Simulation summary

r2SCAN gives a Zn atom (bonded to 4 O; 2.23 Å from the defect) at an O vacancy (charge +2; the missing O was bonded to 2 In, 1 Ga and 1 Zn; nearest metals Zn at 2.2 Å, In at 2.3 Å, In at 2.3 Å, Ga at 2.9 Å and Ga at 3.2 Å) in amorphous multicomponent oxide with In, Ga and Zn cations in a mole ratio of 1:3:2 (remark: such values missed their lab check; a learned potential made the glass) a C_Q(⁶⁷Zn) of -21.6 MHz and a ηQ of 0.28.
PBEsol at r²SCAN's lattice gives Si replacing Hf complexed with Al replacing Hf in ferroelectric orthorhombic HfO2 (charge -1, C1 symmetry, local vibrational mode: the 2nd highest of 3, mainly a stretch of O-Si) (remark: its lab check passed, but had no case like this) a mode frequency (harmonic) of 860 1/cm.